Compound & Space group & Case & Functional & Remark & Energy relative to the P2/m order with 50% unlike pairs [meV/atom] \\
\hline
InBi (indium bismuthide) & P2/m & P2/m order with 42% unlike pairs & PBEsol & doubtful & 13.60 \\